DFT results

When AlIn5P2As3Sb in Pm is calculated with DFT (PBEsol), the V/N is 27 A^3/atom.